Simulation summary

adsorbate-free Ru(0001), reaction Pt(MeCp)Me3 → C9H15Pt* + H* (dissociative adsorption), in-plane supercell area 1.01 nm² by r²SCAN+rVV10 -> zero-point correction to the activation barrier (from the adsorbed state) -0.13 eV, zero-point correction to the transition-state energy (relative to the separated reactants) -0.16 eV, zero-point correction to the adsorption energy before reaction -0.04 eV, zero-point correction to the reaction energy (from the separated reactants to the product) -0.14 eV
amorphous Al2O3 on amorphous InGaZn4O7, O atom (bonded to 2 Al at 1.84 to 1.85 Å and 1 In at 2.13 Å; 3.7 Å from the defect's centre; 1.6 Å into the amorphous Al2O3 from the interface) at an O vacancy with added 2 H (charge +4; 0.3 Å into the amorphous InGaZn4O7 from the interface) in a stack by HSE06 ΔSCF (remark: atoms' shifts narrowly missed their lab check; one small model of the interface; includes a wider rearrangement of the stack; atoms move off their sites; the passivant doesn't stay bonded at the defect) -> core-level O 1s binding-energy shift (relative to the same atom without the defect) 1.02 eV
adsorbate-free Ir(111), reaction CoCp(CO)2 → Co(C5H5)(CO)* + CO* (dissociative adsorption), in-plane supercell area 1.02 nm² by rev-vdW-DF2//r²SCAN+rVV10 (remark: not checked against measurements) -> reaction energy (from the separated reactants to the product, at the best site found) -3.17 eV
free-standing HfO2 slab (parent phase: polar orthorhombic Pca21, orientation: (011), cation layers: 8), polar c axis, coverage of 2 H2O per 37 Å² on each face by r²SCAN+rVV10 (remark: this method missed its lab check; includes the effect of the field from its faces' net charge; rough, as the bare film leaves this phase) -> energy change from the bare film (per H2O taken up, negative if favorable) -1.434 eV
the gas-phase dissociative ionization e⁻ + Al(CH2SiMe3)Cl2 → Al(CH2SiMe3)Cl + Cl⁺ + 2 e⁻ by B2GP-PLYP-D3(BJ)//ωB97X-D3(BJ) (remark: not checked against measurements) -> thermochemical threshold energy at 0 K 17.93 eV
the reaction BHN(C(CH3)(NCH3))(CH3)* → Me-amd* + BH* on Ni(111), Me-amd: N,N'-dimethylacetamidinate by harmonic transition-state theory on RPBE//rev-vdW-DF2 -> log10 of the forward rate constant in s⁻¹ (200 °C) 1.7, log10 of the forward rate constant in s⁻¹ (300 °C) 3.7, log10 of the forward rate constant in s⁻¹ (400 °C) 5.1, log10 of the backward rate constant in s⁻¹ (300 °C, per site at unit coverages) 9.7
reaction of [GeCl3(OH)] with H⁺ and Cl⁻ in water to give [GeCl4] and H2O by ωB97M-V/SMD//B3LYP-D4 with no outer waters and a literature proton hydration energy (remark: not checked against measurements, and ωB97M-V/SMD's mean absolute error on binding constants is 8.1 log units) -> log10 of the equilibrium constant at 25 °C 0.0, standard Gibbs energy of reaction at 25 °C 0.1 kJ/mol
the gas-phase dissociative ionization e⁻ + Ir(N2) → Ir⁺ + N2 + 2 e⁻ by r²SCAN-D4//ωB97X-D3(BJ) (remark: not checked against measurements; a ground state's spin is unsure) -> thermochemical threshold energy at 0 K 10.16 eV
NbSi2 (P6222), off-center H on Si's site by LAK + defect scattering theory (remark: not checked against measurements; another form has nearly the same energy) -> residual resistivity in the dilute limit (averaged over directions) 41.7 μΩ cm per at.%
a-GaZnO (Ga:Zn = 1:2), O atom (bonded to 1 Ga and 2 Zn at 1.82 to 1.92 Å), defect-free quenched configuration #2 by LAK on r²SCAN geometries (remark: such values missed their lab check; a learned potential made the glass; the sign means little, as η is near 1) -> quadrupole coupling C_Q of ¹⁷O 5.25 MHz
supported Mo_2 cluster on a single layer of MoSe2, most stable cluster geometry obtained, surface reaction not included by PBEsol (remark: the same calculation in r2SCAN+rVV10 missed its lab check; rests on an intact structure that is metastable against reacting with the surface) -> binding energy per atom against isolated adatoms (positive if bound) 1.72 eV, energy to detach one atom as an isolated adatom 3.45 eV, energy per atom relative to the bulk metal 4.12 eV, binding energy per atom against free atoms (positive if bound) 3.00 eV
gaseous RhCp(CO)(py), name: carbonyl(cyclopentadienyl)(pyridine)rhodium by B2GP-PLYP-D3(BJ)//ωB97X-D3(BJ) (remark: not checked against measurements) -> vertical ionization energy 6.29 eV, adiabatic ionization energy 6.11 eV, vertical electron affinity -0.02 eV, adiabatic electron affinity 0.33 eV, anion vertical detachment energy 0.39 eV